Simulation summary

[LDA] ordered Sn0.25Si0.25Ge0.5(11-20) (R3m, #160), 6.3 Å film, hydrogen-capped: IP = 4.82 eV
[HSE03] gallium selenide GaSe, sheet: IP = 6.20 eV